First-principles data

Q: What does PBEsol give for Co3BeSi4 (space group C2/m)?
A: The bulk modulus B is 195 GPa.

Task: estimate the r²SCAN+U+rVV10 result for CuNi3O4 (space group P4122).
Answer: bulk modulus B 206 GPa

Q: What does r²SCAN+D4 give for Mo5P4Te2 (space group R3m)?
A: The bulk modulus B is 88 GPa.

Q: What does r²SCAN+rVV10 give for BiCdI2 (space group P-3m1)?
A: The bulk modulus B is 19 GPa.

Q: What does r2SCAN give for Ca4YScN4 (space group P-3m1)?
A: The bulk modulus B is 59 GPa.

Task: estimate the r2SCAN result for Ti5HgB8 (space group Pmmm).
Answer: bulk modulus B 208 GPa

Task: estimate the r²SCAN+rVV10 result for MgZr2SnSe6 (space group R3).
Answer: bulk modulus B 61 GPa

Task: estimate the PBEsol result for tricopper silicide (Cu3Si) (space group Pm-3m).
Answer: bulk modulus B 167 GPa

Task: estimate the r²SCAN+rVV10 result for BeSc2S4 (space group Fd-3m).
Answer: bulk modulus B 89 GPa

Q: What does r2SCAN give for La3Ag3Sc4Ge6O24 (space group I4122)?
A: The bulk modulus B is 128 GPa.

Q: What does r2SCAN give for Al2TeO6 (space group P42/mnm)?
A: The bulk modulus B is 228 GPa.

Q: What does r2SCAN give for Hg2Mo2O7 (space group P-1)?
A: The bulk modulus B is 45 GPa.

Q: What does PBEsol give for ScTi3Zn4 (space group Im-3m)?
A: The bulk modulus B is 115 GPa.

Q: What does r2SCAN give for YMg3Hf12C4N12 (space group R-3m)?
A: The bulk modulus B is 245 GPa.

Task: estimate the r²SCAN+U result for Cu4Hf3O8 (space group R-3m).
Answer: bulk modulus B 128 GPa

Q: What does r²SCAN+rVV10 give for Cs2CdSiO4 (space group Pca21)?
A: The bulk modulus B is 63 GPa.

Q: What does r²SCAN+rVV10 give for Hg5Te4Se (space group R3m)?
A: The bulk modulus B is 45 GPa.

Task: estimate the r²SCAN+rVV10 result for LiHfZrRh2CuSn2 (space group R3m).
Answer: bulk modulus B 154 GPa

Task: estimate the r2SCAN result for TcOs2Al3Ge2 (space group P4/mmm).
Answer: bulk modulus B 213 GPa

Q: What does r2SCAN give for ScTiCuAl4Si (space group Pmm2)?
A: The bulk modulus B is 110 GPa.

Q: What does r²SCAN+D4 give for Hf4N3F2 (space group P-3m1)?
A: The bulk modulus B is 90 GPa.

Task: estimate the r2SCAN result for hafnium monosulfide (HfS) (space group P63/mmc).
Answer: bulk modulus B 146 GPa

Q: What does r²SCAN+rVV10 give for TlBa2F7 (space group P21/c)?
A: The bulk modulus B is 65 GPa.

Q: What does PBEsol give for K2In2BiSb (space group P4/nmm)?
A: The bulk modulus B is 20 GPa.